Calculated properties

| Formula | Case | Method | Remark | Indium-115 quadrupolar coupling C_Q [MHz] |
|---|---|---|---|---|
| amorphous InGaZnO4 (cooled at 270 K/ps) | In atom (bonded to 5 O; 2.63 Å from the defect) at an O vacancy (charge +2; the missing O was bonded to 2 In and 1 Ga; nearest metals Ga at 1.9 Å, In at 2.4 Å, In at 2.6 Å, Ga at 3.5 Å and Ga at 3.5 Å) | LAK on r2SCAN geometries | such values missed their lab check, which had only other elements; a learned potential made the glass | 183 |